Simulation summary

crystal & space group & method & computed smallest direct gap [eV] \\
\hline
Al8P3NAs4 & R3m & HSEsol & 0.343 \\